Pt3Ag7 (Pmm2, orthorhombic) was studied in HSE06, where its mean density of states in a window of roughly ±0.2 eV centred on EF equals 0.379 states/eV per atom.